DFT results

| crystal | symmetry | functional | result |
|---|---|---|---|
| intermetallic YZn3Ga2 | C2/m | DFT (r2SCAN) | ε2 at 0.5 eV excluding the intraband (Drude) term 45; ε2 at 0.75 eV excluding the intraband (Drude) term 40; ε2 at 1 eV excluding the intraband (Drude) term 33; ε2 at 1.25 eV excluding the intraband (Drude) term 34; ε2 at 1.5 eV excluding the intraband (Drude) term 34; ε2 at 2 eV excluding the intraband (Drude) term 29 |
| Sr2NiZn3Ge4 | P-4m2 | DFT (r2SCAN) | ε2 at 3 eV excluding the intraband (Drude) term 9.9; ε2 at 5 eV excluding the intraband (Drude) term 8.6 |
| hafnium titanium gallium carbide (HfTi2GaC) | P4/mmm | DFT (r2SCAN) | ε2 at 0.5 eV excluding the intraband (Drude) term 29; ε2 at 0.75 eV excluding the intraband (Drude) term 19; ε2 at 1 eV excluding the intraband (Drude) term 18; ε2 at 1.25 eV excluding the intraband (Drude) term 16; ε2 at 1.5 eV excluding the intraband (Drude) term 14; ε2 at 2 eV excluding the intraband (Drude) term 15 |
| Sc8CSe4S3 | R-3m | DFT (r2SCAN) | ε2 at 3 eV excluding the intraband (Drude) term 4.6; ε2 at 5 eV excluding the intraband (Drude) term 8.5 |
| barium magnesium gallium silicide (BaMg2GaSi) | I4mm | DFT (r2SCAN) | ε2 at 0.5 eV excluding the intraband (Drude) term 9.5; ε2 at 0.75 eV excluding the intraband (Drude) term 10; ε2 at 1 eV excluding the intraband (Drude) term 17; ε2 at 1.25 eV excluding the intraband (Drude) term 19; ε2 at 1.5 eV excluding the intraband (Drude) term 20; ε2 at 2 eV excluding the intraband (Drude) term 17 |
| NbCoIrZn | F-43m | DFT (r2SCAN) | ε2 at 0.5 eV excluding the intraband (Drude) term 40; ε2 at 0.75 eV excluding the intraband (Drude) term 30; ε2 at 1 eV excluding the intraband (Drude) term 21; ε2 at 1.25 eV excluding the intraband (Drude) term 19; ε2 at 1.5 eV excluding the intraband (Drude) term 19; ε2 at 2 eV excluding the intraband (Drude) term 23 |
| Pd7AsP2 | I4/mmm | DFT (r2SCAN) | ε2 at 3 eV excluding the intraband (Drude) term 12; ε2 at 5 eV excluding the intraband (Drude) term 6.8 |
| Ta5NbMn4 | P4/mmm | DFT (r2SCAN) | ε2 at 3 eV excluding the intraband (Drude) term 26; ε2 at 5 eV excluding the intraband (Drude) term 16 |
| intermetallic ScRh2 | Fd-3m | DFT (r2SCAN) | ε2 at 0.5 eV excluding the intraband (Drude) term 85; ε2 at 0.75 eV excluding the intraband (Drude) term 75; ε2 at 1 eV excluding the intraband (Drude) term 63; ε2 at 1.25 eV excluding the intraband (Drude) term 47; ε2 at 1.5 eV excluding the intraband (Drude) term 49; ε2 at 2 eV excluding the intraband (Drude) term 37 |
| intermetallic TiRhIrAl | F-43m | DFT (r2SCAN) | ε2 at 3 eV excluding the intraband (Drude) term 17; ε2 at 5 eV excluding the intraband (Drude) term 11 |
| intermetallic DyRhBi | P-62m | DFT (r2SCAN) | ε2 at 0.5 eV excluding the intraband (Drude) term 25; ε2 at 0.75 eV excluding the intraband (Drude) term 38; ε2 at 1 eV excluding the intraband (Drude) term 20; ε2 at 1.25 eV excluding the intraband (Drude) term 19; ε2 at 1.5 eV excluding the intraband (Drude) term 20; ε2 at 2 eV excluding the intraband (Drude) term 13 |
| lanthanum aluminum germanide (La3Al3Ge2) | Cmcm | DFT (r2SCAN) | ε2 at 0.5 eV excluding the intraband (Drude) term 40; ε2 at 0.75 eV excluding the intraband (Drude) term 33; ε2 at 1 eV excluding the intraband (Drude) term 26; ε2 at 1.25 eV excluding the intraband (Drude) term 22; ε2 at 1.5 eV excluding the intraband (Drude) term 19; ε2 at 2 eV excluding the intraband (Drude) term 17 |